orthorhombic Al₂VO₄ (No. 74) / r2SCAN / compression modulus 218 GPa
orthorhombic PdZnP₂ (No. 29) / r2SCAN / E_form -0.25 eV per atom
rhombohedral Sc₃Nb₄FeC₈ (No. 166) / PBEsol / modulus of rigidity (G) 175 GPa / modulus of elasticity in tension 424 GPa
rhombohedral MgZrTe₃ (No. 148) / r2SCAN+rVV10 / E_form -0.97 eV per atom
orthorhombic BiHfCl₇ (110) surface (No. 26) / r2SCAN+rVV10 / E_vac − E_VBM 7.64 eV
NaV3O8 (P21/m) / HSE06 / calculated min. direct gap 3.37 eV
orthorhombic CrP (No. 62) / r2SCAN+rVV10 / magnetic moment 0.00 μB/atom
orthorhombic LiBe₄P₃ (No. 63) / r2SCAN / ρ_calc 2.12 g cm⁻³ / formation energy ΔE_cp relative to the most competing phases -6 meV atom⁻¹ / crystal binding energy relative to isolated atoms 3.83 eV per atom